First-principles data

At the r²SCAN+rVV10 level, Sb<sub>2</sub>O<sub>2</sub>(CO<sub>3</sub>) (Cc, No. 9) shows a net magnetic moment of 0.00 μB per atom.
At the r2SCAN level, HfTcBeB (Amm2, No. 38) shows a net magnetic moment of 0.00 μB per atom.
At the rev-vdW-DF2 level, Ta<sub>2</sub>WSi<sub>6</sub> (C222, No. 21) shows a net magnetic moment of 0.00 μB per atom.
According to r2SCAN, La<sub>7</sub>Lu (Fm-3m, No. 225) has a net magnetic moment of 0.00 μB per atom.
At the r2SCAN level, Ca7H12Cl2 (P-6) shows a net magnetic moment of 0.00 μB per atom.
According to r²SCAN+rVV10, CsIn<sub>2</sub>As<sub>2</sub> (I4/mmm, No. 139) has a net magnetic moment of 0.00 μB per atom.
According to r2SCAN, LiTl<sub>2</sub>ScCl<sub>6</sub> (R-3, No. 148) has a net magnetic moment of 0.00 μB per atom.
At the r²SCAN+rVV10 level, SrAu2 (P6/mmm) shows a net magnetic moment of 0.00 μB per atom.